Simulation summary

Compound & Space group & Case & Method & Remark & Result \\
\hline
ZnFe₃C & Pm-3m, #221 & neutral iron vacancy (V(Fe)), 35 atoms per supercell, pure elements as reference & SevenNet-0 (machine-learned potential) & - & formation energy 0.92 eV \\
In4AsSb3 & I-42m & neutral In-on-Sb antisite (site 2 of 2), 32-atom cell, from the pure elements & DFT (r2SCAN) & doubtful: the k-mesh, or the interpolation on it, may be too coarse & formation energy 1.13 eV \\
RbNa2P & Pmmn & - & DFT (PBEsol) & - & theoretical Eg 0.19 eV \\
vacancy-ordered double perovskite rubidium hexaiodotellurate & P4/mnc, #128 & neutral iodine vacancy (V(I)) (5-fold site), 36 atoms per supercell, pure elements as reference & hybrid DFT (HSE06) & doubtful: it includes the strain energy of another functional's geometry & formation energy 1.04 eV \\
Al₄GaAs₃Sb₂ & I-4m2, #119 & - & HISS & - & theoretical minimum direct band gap 1.882 eV \\
Al₅GaIn₂N₈ & Cm, #8 & neutral antisite gallium on the indium sublattice (Ga(In)) (site 1 of 2), 32 atoms per supercell, pure elements as reference & DFT (r2SCAN) & - & formation energy -1.44 eV \\
Na3LiI4 & Cmmm & Cd substituting for Na (site 2 of 2), 1 in 12 & hybrid DFT (HSE06) & - & theoretical width of the largest electronic gap close to EF 2.436 eV; theoretical highest occupied to lowest unoccupied eigenvalue gap 0.708 eV; total magnetization of the cell 1 Bohr magnetons; largest atomic spin magnetic moment 0.501 Bohr magnetons \\
VTa₃O₁₀ & P1, #1 & - & DFT (r2SCAN) & - & E_form -2.93 eV per atom \\
MnK₂GeF₆(10-10) surface & R-3, #148 & d_slab = 3.5 Å & HSE12 & - & E_vac − E_VBM 6.47 eV \\
NiPtFe₂(11-20) surface & R-3m, #166 & d_slab = 5.2 Å & DFT (r2SCAN) & - & D(E) averaged from about 0.2 eV below to about 0.2 eV above EF 0.887 states/eV per atom; spin polarization P close to the Fermi level -58.04 %; largest atomic spin magnetic moment 3.312 Bohr magnetons \\
FrSeO₂F(010) surface & P2₁/m, #11 & d_slab = 16.5 Å & hybrid DFT (HSE06) & - & average nearest-neighbor distance 1.973 angstrom; slab thickness between the outermost nuclei 15.74 angstrom; shortest interatomic distance d_min 1.619 angstrom \\
VMoS₄ & - & neutral sulfur vacancy (Vac(S)) (next to 1 Mo and 2 V) in a sheet, 36 atoms per supercell & r²SCAN+SOC & - & D(E) averaged from about 0.4 eV below to about 0.4 eV above EF 0.391 states/eV per atom \\
PdCa₃Ge₃ & Cmcm, #63 & - & DFT (r2SCAN) & - & a 4.265 angstrom; b lattice parameter 10.75 angstrom; lattice parameter c 13.71 angstrom \\
In₂Ag₇Ba₃ & R-3m, #166 & - & DFT (r2SCAN) & - & theoretical Eg 0.00 eV \\
Tl₂SrO₂ & R-3m, #166 & isolated sheet, 3-layer slab & HISS & - & theoretical minimum direct band gap 2.910 eV \\
AlIn₂Zr₃(110) surface & P4/mmm, #123 & d_slab = 8.7 Å & DFT (PBEsol) & - & surface energy per unit area 1.49 J m-2 \\